First-principles data

At the r2SCAN+rVV10 level, rhombohedral K3Pa3PuTe8 (space group R-3m) shows a formation energy of -1.20 eV/atom.
According to r²SCAN, monoclinic K2Dy4Cu4Se9 (space group C2/m) has a formation energy of -1.51 eV/atom.
At the r2SCAN+rVV10 level, SrIn2USe4 (space group P2/m) shows a formation energy of -1.25 eV/atom.
According to r²SCAN, tetragonal Y3Rh5B2 (space group P4/mbm) has a formation energy of -0.82 eV/atom.
At the r²SCAN level, Ti6P2O (space group C2/m) shows a formation energy of -1.42 eV/atom.
At the r²SCAN level, Ni5PdPt6 (space group Immm) shows a formation energy of -0.11 eV/atom.
According to r2SCAN+rVV10, Ag2HgPdCl6 (space group P-1) has a formation energy of -0.70 eV/atom.
At the r2SCAN+rVV10 level, KPrGeS4 (space group P21) shows a formation energy of -1.48 eV/atom.
According to r²SCAN, La3Mg4Ge4 (space group Immm) has a formation energy of -0.65 eV/atom.
At the r2SCAN+rVV10 level, MgGaAlTe2Se2 (space group C2) shows a formation energy of -0.82 eV/atom.
According to r²SCAN, trigonal Ag6Cu3F14 (space group P3) has a formation energy of -1.37 eV/atom.
According to r²SCAN, orthorhombic Sr3Pt2Al9 (space group Immm) has a formation energy of -0.53 eV/atom.
At the r2SCAN+rVV10 level, orthorhombic Mg5Al2Sb6 (space group Pbam) shows a formation energy of -0.31 eV/atom.
According to r²SCAN, cubic Rh7In (space group Fm-3m) has a formation energy of -0.10 eV/atom.
At the r²SCAN level, orthorhombic SrAgAu2Ge (space group Imm2) shows a formation energy of -0.46 eV/atom.
According to r²SCAN, tetragonal Y4MgPd5 (space group P4/mmm) has a formation energy of -0.84 eV/atom.